{"compound": "ZrO2 in the tetragonal P42/nmc structure with Gd replacing 6.25% of the cations, charge-balanced by vacancies on 1.56% of the O sites", "system": "εxx = εyy = +3% referred to the polar phase's (111) plane, this phase's own lowest-energy orientation, one SQS realization, Zr30Gd2O63", "method": "r2SCAN meta-GGA", "remark": "not checked against measurements; the tetragonal cell is distorted, and is tetragonal only on average", "mean high-frequency relative permittivity": 4.91}
{"compound": "bare (111) face of rhodium", "system": "reaction aniline → C6H6N* + H* (by C-H scission), at a gas pressure of 10 Pa, in a 0.99 nm² simulation cell", "method": "transition-state theory on r2SCAN+rVV10", "remark": "this method missed its lab check on sticking probabilities; assumes that the H is carried off; r2SCAN+rVV10's magnetism here may be an artefact; with estimated vibrations", "log10(r_net / s⁻¹) per site at 150 °C, competing reactions neglected": 1.2, "log10(r_net / s⁻¹) per site at 250 °C, competing reactions neglected": 3.6, "log10(r_net / s⁻¹) per site at 350 °C, competing reactions neglected": 4.3, "log10(r_net / s⁻¹) per site at 450 °C, competing reactions neglected": 4.3}
{"compound": "diamond cubic silicon", "space_group": "Fd-3m, cubic", "system": "Re interstitial, charge 0, spin 1/2, about D2 symmetry, nucleus: Si with 4 Si at 2.36 Å, 6.08 Å from the atom with the most spin, mean of 8 alike", "method": "DD-PBE0 on HSE06 geometries", "remark": "sensitive to the k-mesh; the isotropic part lacks core polarization", "isotropic ²⁹Si hyperfine parameter A_iso [MHz]": -7.80, "silicon-29 dipolar hyperfine coupling constant (A∥ − A_iso)/2 [MHz]": -0.48}
{"compound": "N(CH3)2* on Si-terminated CoSi2(111)", "method": "optB88-vdW//rev-vdW-DF2", "remark": "the same calculation in rev-vdW-DF2 missed its lab check", "E_form (ref. CH4(g), NH3(g), H2(g)) [eV]": 0.92}
{"compound": "adsorbate-free Ru (0001) facet", "system": "Br atom (in BrSi; bonded to Si) of reacted SiBr4 (split into BrSi (on Ru) and 3 × Br (on Ru)), adsorbed at an areal density of 0.99/nm²", "method": "r2SCAN ΔSCF on r2SCAN+rVV10 geometries", "remark": "not checked against measurements; other products may be lower", "Br 3d5/2 XPS chemical shift referenced to Br bonded to Si in the free SiBr4 molecule after addition of the adsorbate-free surface's work function [eV]": -2.40, "initial-state contribution to the bromine 3d5/2 chemical shift from bromine bonded to silicon in SiBr4 vapour, corrected by adding the adsorbate-free substrate's work function [eV]": -0.09, "final-state effect on the Br 3d5/2 core-electron binding energy shift from Br bonded to Si in gaseous SiBr4, with energy scales aligned by adding the adsorbate-free surface's work function [eV]": -2.31}
{"compound": "ruthenium aluminide", "space_group": "Pm-3m, cubic", "system": "V_Al–N complex, N with 1 Al and 4 Ru neighbors, one Ru leaving its site to form the antisite Ru_Al", "method": "r2SCAN meta-GGA", "minimum N-Al distance [Å]": 1.82, "minimum N-Ru distance [Å]": 1.84, "offset of the nitrogen atom from the closest occupied aluminum site (perfect-crystal position) [Å]": 1.39, "d(N–nearest vacant Ru site) [Å]": 2.1}
{"compound": "amorphous mixed oxide of indium, gallium and zinc in the atomic proportions 2:1:3", "system": "O atom (bonded to 1 In, 1 Ga and 1 Zn; 3.36 Å from the defect) at an O vacancy holding two H (charge +2; as one H on metal and a hydroxyl; the missing O was bonded to 1 In and 2 Zn; nearest metals Zn at 1.9 Å, In at 2.2 Å, Zn at 2.4 Å, In at 3.1 Å and Zn at 3.6 Å)", "method": "r2SCAN meta-GGA", "remark": "not checked against measurements; a learned potential made the glass; without the cell's charged background, about 0.2 eV higher per unit of positive charge; with the core hole its sign may differ", "initial-state ΔBE(O 1s) vs. the O mean in the defect-free film [eV]": 0.10, "defect-induced initial-state shift in the O 1s binding energy of the same atom [eV]": 0.33}
{"compound": "OH-terminated amorphous Ta2O5 (4.7 OH nm⁻²)", "system": "reaction O-H* + Ru(tmm)(CO)3 → O-Ru(CO)3(tmm·H)* (Ru(tmm)(CO)3 = tricarbonyl(trimethylenemethane)ruthenium), surface cell area 1.27 nm²", "method": "r2SCAN+rVV10", "remark": "not checked against measurements; one patch of a glass that a learned potential made; the slab has a lower form", "reaction energy to the adsorbed products, relative to the separated reactants [eV]": -0.92}
{"compound": "amorphous ternary oxide containing gallium and zinc in a mole ratio of 1 to 5", "system": "O atom (bonded to 4 Zn; 2.83 Å from the defect) at an O vacancy holding one H (charge -1; as H on metal; the missing O was bonded to 4 Zn; nearest metals Zn at 1.8 Å, Zn at 1.8 Å, Zn at 2.2 Å, Zn at 2.7 Å and Zn at 3.3 Å)", "method": "HSE06 on r2SCAN geometries", "remark": "such values missed their lab check; a learned potential made the glass; metals trap two of the electrons, and in HSE06 such forms are almost never as stable as charge +1; the sign means little, as η is near 1", "¹⁷O quadrupole coupling constant (C_Q) [MHz]": -2.27}
{"compound": "isolated neutral Fe–Rb atom pair", "system": "lowest-energy state found, zero impact parameter, as a function of c.m. collision energy", "method": "scalar-relativistic PBE0", "remark": "not checked against measurements", "r_min(E = 1 eV) [Å]": 2.137, "r_min(E = 3 eV) [Å]": 1.868, "r_min(E = 10 eV) [Å]": 1.558, "r_min(E = 30 eV) [Å]": 1.293, "r_min(E = 100 eV) [Å]": 1.023, "r_min(E = 300 eV) [Å]": 0.802}
{"compound": "gaseous Ir(MeCp)(C2H4)", "system": "name: (ethylene)(methylcyclopentadienyl)iridium", "method": "binary-encounter-Bethe (BEB) theory on Hartree-Fock orbitals with an ωB97M-V threshold", "remark": "not checked against measurements; Hartree-Fock's electronic state may differ from DFT's", "peak electron-impact total ionization cross section (TICS) [Å²]": 25.1, "electron energy at the peak of the ionisation cross section [eV]": 73}
{"compound": "one excess Tl atom in hydrogenated a-SiCN at 39 at.% H", "system": "+1 charge state, Fermi level at the middle of the gap, averaged over supercells using the most stable site in each", "method": "HSE06 on r2SCAN geometries", "remark": "not checked against measurements; the glass is a bond-switching model; the glass settled further in some cells", "formation energy with μ_Tl set to the energy of an isolated Tl atom [eV]": -0.84}
{"compound": "iridium", "space_group": "Fm-3m, cubic", "system": "pair of substitutional titanium (replacing iridium) and interstitial carbon atoms, 108-site supercell, pair separation 2.14 Å, 4 common host neighbors, C coordinated by 5 Ir", "method": "RPBE on rescaled r2SCAN geometries", "remark": "not checked against measurements; the interaction reaches far, so further shells and periodic images may matter", "pair binding energy (positive when binding is favorable) [eV]": 0.275}
{"compound": "gaseous BH(OH)⁺", "system": "singlet, cation of: hydrido(hydroxo)boron", "method": "ωB97X-D3(BJ)", "central atom–ligand distance d(B–H) [Å]": 1.175, "distance between B and O [Å]": 1.217, "H–B–O angle [deg]": 180}
{"compound": "Pt in place of one Si atom 1.9 Å below the Si-terminated PtSi(011) surface", "system": "axes b < a < c", "method": "RPBE on rescaled rev-vdW-DF2 geometries", "remark": "the same calculation in rev-vdW-DF2 missed its lab check on pure metals", "substitutional formation energy E_form (Pt supplied by solid platinum, Si removed to solid silicon) [eV]": 1.05, "segregation energy E_seg with respect to the same type of site at a depth of 5.1 Å (negative if this site is favoured) [eV]": -0.03}
{"compound": "Mo(C6H6) adsorbed on Mo(110)", "method": "rev-vdW-DF2", "Bader net charge Q_ads [e]": -1.05, "adsorbate-induced work function change, one adsorbate per 1.12 nm² [eV]": -0.88, "highest-frequency harmonic mode of the adsorbate [1/cm]": 3067}
{"compound": "oxygen vacancy in TiN(001)/amorphous ZrO2/TiN(001) capacitor stack with 5.2 nm⁻² of additional oxygen", "system": "in a-ZrO2, 7.3 Å from the outermost atomic plane of the electrode at interface 2, coordinated by 3 Zr, 8.6×10¹³ cm⁻²", "method": "LAK", "remark": "one site in one model; the defect moves or rebonds away from this site; includes another atom's leaving its site; only metastable here; includes a wider rearrangement of the stack; a lone defect's would differ; not checked against measurements", "formation energy with EF at the electrode Fermi level, relative to O2 molecules [eV]": 2.74, "energy to scavenge this O into the electrode by exchange with an inner N, which moves towards or into the interface (ΔE < 0 favourable) [eV]": 2.78, "energy cost of moving oxygen from this site into an existing nitrogen vacancy in the electrode (negative when favourable) [eV]": -1.88, "ΔE_seg of O from this site to the nearer interface (negative = favourable) [eV]": 0.99}
{"compound": "reaction H3PO4 + Al(OH)2(SbH2)(H2O) → P(O)(OH)2(OAl(OH)2(H2O)) + SbH3 in aqueous solution", "system": "1 mol dm⁻³ in pure water, undissociated forms, no explicit solvent", "method": "ωB97M-V/SMD//B3LYP-D4", "remark": "checked against only a few measurements", "ΔrG(25 °C) [kJ mol⁻¹]": -124.5, "change in electronic energy on reaction [kJ mol⁻¹]": -130.8}
{"compound": "O(ads) on bare TaC(100), atomic adsorption", "system": "areal density of adsorbates: 0.78 nm⁻²", "method": "r2SCAN+rVV10", "remark": "this method missed its lab check; a bond of the surface opens", "Ead (negative values indicate attraction to the surface) [eV]": -6.22, "Ead referenced to 0.5 O2 [eV]": -3.39}
{"compound": "clean NiSi(010) (Pnma setting, b the shortest axis)", "system": "F atom (bonded to Si of the surface; one of 3 alike) of reacted SF6 (split into F3S (on Ni) and 3 × F (on Si)), adsorbed at an areal density of 0.89/nm²", "method": "r2SCAN on r2SCAN+rVV10 geometries", "remark": "the thin slab distorts; the surface is metastable, as it has a lower form; other products may be lower", "ground-state Bader charge of F [e]": -0.86, "Q_Bader of F (final state, incl. core-hole charge) [e]": -0.08, "Bader electrons gained by the adsorbate upon core-hole creation (overestimates the charge transfer)": 0.33, "CLS_max − CLS_min for F 1s over like atoms (initial state) [eV]": 0.12}
{"compound": "titanium disilicide", "space_group": "Fddd, orthorhombic", "system": "substitutional Fe impurity at the Si site, Δμi ≤ 0 and vacancy E_f ≥ 0 as the only bounds on the rich limits, no limits from other compounds", "method": "r2SCAN meta-GGA", "remark": "not checked against measurements", "E_sol(Fe), Ti-rich, μ_Fe = E_bulk(Fe) [eV]": 0.69, "E_sol(Fe), Si-rich, μ_Fe = E_bulk(Fe) [eV]": 1.49}
{"compound": "YZnSn", "space_group": "P63/mmc", "system": "r2SCAN structure", "method": "GGA-PBEsol", "ballistic conductance per unit area across the (0001) plane [×10¹⁵ S/m²]": 0.0951, "ballistic conductance per unit area across the (10-10) plane [×10¹⁵ S/m²]": 0.180, "ballistic conductance per unit area across the (11-20) plane [×10¹⁵ S/m²]": 0.180, "ballistic conductance per unit area across the (10-11) plane [×10¹⁵ S/m²]": 0.179}
{"compound": "gas-phase dissociative electron attachment e⁻ + RuCpMe(CO)2 → RuCp(CO)2⁻ + CH3", "method": "PBE0-D3(BJ)//ωB97X-D3(BJ)", "remark": "not checked against measurements", "thermochemical threshold Eth(0 K) [eV]": 0.49}
{"compound": "gas-phase oxidative addition Ru(cod)(CO)2 + NH3 → RuH(NH2)(cod)(CO)2", "system": "cod: 1,5-cyclooctadiene", "method": "ωB97X-D3(BJ)", "ΔS‡ (298 K, 1 bar, singlet path, vs. separated reactants) [J/(mol K)]": -161.6, "zero-point energy of the singlet transition state relative to the separated reactants [kJ mol⁻¹]": -2.2}
{"compound": "pristine monoclinic ZrO2(-111)", "system": "surface O atom (bonded to 2 Zr, and to Hf of the adsorbate; 0.1 Å below the adsorbate-free surface's top heavy atom; one of 2 alike) beside the adsorbed product of the step HfCl3* → HfCl2* + Cl* (earlier: HfCl4 dissociates at its bond to Cl), adsorbed at an areal density of 0.75/nm²", "method": "HSE06 ΔSCF on r2SCAN+rVV10 geometries", "remark": "its lab check passed, but had no case like this; the product may have lower forms", "O 1s XPS binding energy referred to the vacuum level of the surface before adsorption and calibrated to a single measured peak [eV]": 535.40, "O 1s relative binding energy (substrate line set to zero) [eV]": 0.22}
{"compound": "3C-silicon carbide", "system": "missing Si atom, total spin moment of 2 μB in the 0 charge state and 3 μB in the -1 charge state, with a metastable structure in the 0 charge state", "method": "HSE06 + one-dimensional multiphonon theory", "remark": "may be a broken-symmetry spin state; other routes probably dominate; depends on where the coupling is taken; such values missed their lab check badly, and real capture can be far faster", "electron capture cross section by direct multiphonon emission at room temperature for the defect in charge state 0 [cm²]": 2e-20, "electron capture cross section by direct multiphonon emission at 150 K for the defect in charge state 0 [cm²]": 1.9e-20, "electron capture cross section by direct multiphonon emission at 450 K for the defect in charge state 0 [cm²]": 2.9e-20, "nonradiative electron capture coefficient at room temperature, direct multiphonon emission, for a center initially in charge state 0 [cm³/s]": 4.1e-13, "Eσ for electron capture near 300 K, initial charge state q = 0 [eV]": 0.01}
{"compound": "low-density amorphous InGaZnO4 (4.75 g/cm³)", "system": "O atom (bonded to 2 In and 1 Ga; 2.96 Å from the defect) at an O vacancy (charge 0; the missing O was bonded to 1 In, 1 Ga and 1 Zn; nearest metals In at 1.7 Å, Ga at 1.7 Å, Zn at 2.4 Å, Ga at 3.0 Å and Zn at 3.7 Å)", "method": "HSE06 on r2SCAN geometries", "remark": "such values missed their lab check; a learned potential made the glass", "¹⁷O quadrupole coupling constant (C_Q) [MHz]": 5.07}
{"compound": "wurtzite GaN with Y on 16.7% of the cation sites", "system": "(0001) film at 0% biaxial strain, one quasi-random Ga40Y8N48 cell, uniform polarization reversal through the layered hexagonal structure", "method": "GGA-PBEsol", "remark": "the same calculation in r2SCAN+rVV10 missed its lab check; real films switch at far lower fields", "intrinsic coercive field for forward switching, from the steepest slope of the energy path [MV/cm]": 34.7, "intrinsic coercive field from the maximum slope of the switching path, backward [MV/cm]": 34.9}
{"compound": "bare Co(0001)", "system": "ordered monolayer of the amine C8H19N (R-NH2 → RNH2*, R = octyl), 4.76 molecules per nm², 1 per cell", "method": "BEEF-vdW on rev-vdW-DF2 geometries", "remark": "not checked against measurements; uncertain by about 0.2 μB", "ΔM_spin of the FM slab upon adsorption [μB per molecule]": -0.3}
{"compound": "isolated slab with 8 metal-atom layers built from bulk ferroelectric Pca21 HfO2 in the (101) orientation", "system": "polarization along c, 1 NH2⁻ adsorbed on the positive surface and 1 H⁺ on the negative surface per 36 Å² cell", "method": "r2SCAN on r2SCAN+rVV10 geometries", "remark": "not checked against measurements; sensitive to the arrangement of H", "vacuum level difference between the polar faces (positive minus negative) [eV]": 0.36}
{"compound": "reaction Hf(N(CH3)2)* + H* → Hf* + HN(CH3)2* on Si-terminated HfSi(210) (axes b < c < a)", "method": "harmonic transition-state theory on RPBE//rev-vdW-DF2", "remark": "a lower minimum lies just before the saddle; only an estimate, as no saddle converged", "200 °C forward rate constant per site at unit coverages, log10(k/s⁻¹)": -0.4, "300 °C forward rate constant per site at unit coverages, log10(k/s⁻¹)": 2.0, "400 °C forward rate constant per site at unit coverages, log10(k/s⁻¹)": 3.6}
{"compound": "gaseous tetrakis(isocyanato)silane (Si(NCO)4)", "system": "O atom (bonded to C; one of 4 alike), isolated molecular species", "method": "HSE06 ΔSCF on r2SCAN+rVV10 geometries", "O 1s photoelectron peak position on a vacuum-referenced binding-energy scale calibrated with one experimental line [eV]": 540.15, "O 1s XPS peak shift in binding energy, referenced to O with 2 bonded H neighbours in H2O vapour [eV]": 0.25}